Simulation summary

When Mg30MnCrO32 (space group P4/mmm) is calculated with r2SCAN+U, the V/N is 9.4 Å³/atom.
When Ca4MgZnIn2 (space group R-3m) is calculated with r2SCAN meta-GGA, the V/N is 27.7 Å³/atom.
When Sc5Ru4Au (space group P4/mmm) is calculated with r2SCAN meta-GGA, the V/N is 16.8 Å³/atom.
When FeInF3 (space group I4/mcm) is calculated with r2SCAN+U, the V/N is 14.6 Å³/atom.
We ran r2SCAN meta-GGA on Sc2Co2Sn (space group C2/c) and found that its V/N is 17.3 Å³/atom.
We ran r2SCAN+rVV10 on Fr2PoSe2 (space group Cmc21) and found that its V/N is 43.5 Å³/atom.
When CaNiPd2Ga4 (space group R-3m) is calculated with r2SCAN meta-GGA, the V/N is 17.0 Å³/atom.
When AuSbO4 (space group Cc) is calculated with r2SCAN meta-GGA, the V/N is 12.1 Å³/atom.